Computed values

At the HISS level, the (311) surface of L12 CrPt3 [Pm-3m] (4.7 Å film) shows a net magnetic moment of 0.9 μB/atom. According to MACE-MPA-0 (machine-learned potential), SrSiO₃ (strontium metasilicate) [No. 33] has a lowest optical phonon at the zone centre (negative if imaginary) of 17.33 cm⁻¹. According to DFT-HSE06, a neutral Mg vacancy (next to 4 Mg, 8 Rh and 2 Si) in Mg2Rh3Si [Cmmm] (36-atom cell) has a density of states within about 0.4 eV of the Fermi level of 0.242 states/eV per atom. According to DFT (LDA), Hg₈Se₃STe₄ [No. 5] has a volume of 30 Å³/atom. According to DFT-PBEsol, the point defect Nb_Hf in HfRhCuZn [No. 216] (site fraction 1/8) has a density of states within about 0.4 eV of the Fermi level of 0.651 states/eV per atom. According to PET-OMAD-S (machine-learned potential), Zr₃Ti₃GeSi₂ [No. 189] has a shear modulus (Hill average) of 67.34 GPa, a Young's modulus (Hill average) of 170.8 GPa, an elastic constant C11 of 213.5 GPa, an elastic constant C12 of 71.66 GPa, an elastic constant C13 of 93.17 GPa and an elastic constant C33 of 164.4 GPa. According to DFT-PBEsol, YScAlN3 [Cm] has an elastic Debye temperature of 690.6 K. At the DFT-PBEsol level, TaRuNiSi₃ [No. 8] shows a volume of 15 Å³/atom.